triclinic Nb2MoO8 in P1, F incorporated on the O sublattice (FO), Wyckoff site 1a, x = 1.0, y = 0.55, z = 0.0 | r²SCAN with HSE06 band edges (remark: further charges may be stable) | no. of unpaired e⁻ (charge +1) 0.00 | no. of unpaired e⁻ (charge 0) 1
magnesite (MgCO3) in R-3c, O vacancy | r²SCAN with HSE06 band edges | no. of unpaired e⁻ (charge +2) 0.00 | no. of unpaired e⁻ (charge +1) 1 | no. of unpaired e⁻ (charge 0) 0.00 | no. of unpaired e⁻ (charge -1) 1